1. Sr2TiWN4 in P4mm, No. 99: r2SCAN calculated density 6.43 g/cm³, decomposition energy (negative if stable) 209 meV per atom, atomisation energy per atom 5.54 eV/atom, DOS at E_F 0.44 per eV per atom
2. KMgPO4 (potassium magnesium phosphate) in P63, No. 173, (0001) slab: PBEsol (remark: may be polar) specific surface energy 0.60 J/m²
3. CaThV2O8 in I-4m2, No. 119: r2SCAN+U theoretical min. direct gap 3.47 eV
4. cubic CdMn7O12: r2SCAN+U calculated density 5.68 g/cm³, decomposition energy (negative if stable) 30 meV per atom, DOS at E_F 0.12 per eV per atom